First-principles data

Within HSE06, Mg on B's site in BN (space group F-43m) (charge +1, spin 1, about C3v symmetry, nucleus: B with 4 N at 1.56 to 1.57 Å, 2.77 Å from the atom with the most spin, mean of 3 alike) (remark: probably depends on the cell's size; in a test radical the isotropic part was over 25% off the all-electron value) is found to have a smallest-magnitude principal value of the ¹¹B hyperfine tensor of -1.79 MHz, an intermediate-magnitude principal value of the ¹¹B hyperfine tensor of -2.36 MHz, a largest-magnitude principal value of the ¹¹B hyperfine tensor of -2.67 MHz and a part of the ¹¹B hyperfine constant a_iso due to core-electron spin polarization of 0.18 MHz.